Task: estimate the r²SCAN result for Ba₃PbBi₄O₁₂ [P1].
Answer: bulk modulus 96 GPa

Q: What does r²SCAN give for Fe3Pt13 [Amm2]?
A: The bulk modulus is 245 GPa.

Q: What does r²SCAN give for CsSc₈Te₁₀ [P-3]?
A: The bulk modulus is 48 GPa.

Task: estimate the LDA result for GaSnSbO6 [P42nm].
Answer: bulk modulus 214 GPa

Q: What does r²SCAN give for YNbN₂ [P6₃/mmc]?
A: The bulk modulus is 247 GPa.

Q: What does r2SCAN+rVV10 give for alpha-calcium silicon nitride?
A: The bulk modulus is 149 GPa.

Task: estimate the r²SCAN result for double perovskite Ba₂CaIrO₆.
Answer: bulk modulus 122 GPa

Q: What does r²SCAN give for UZr₂C₃ [Immm]?
A: The bulk modulus is 226 GPa.